Computed values

Q: What does GGA-PBE give for the (100) surface plane of ordered Zr₀.₅Ti₀.₅N (C2/m) (13.3 Å thick film)?
A: The mean distance to the nearest neighbour is 2.140 Å, the distance between the film's outermost nuclei is 11.25 Å and the shortest distance between two atoms is 1.983 Å.

Task: estimate the GGA-PBE result for a B substitutional on C (B_{C}) (site 3 of 5) in Si₆C₅Ge (P1) (1 out of 10).
Answer: lattice constant a 3.165 Å, lattice constant b 5.706 Å, lattice constant c 8.662 Å, mean distance from the doped site to its 4 nearest neighbours 1.982 Å and change in volume per atom 1.626 %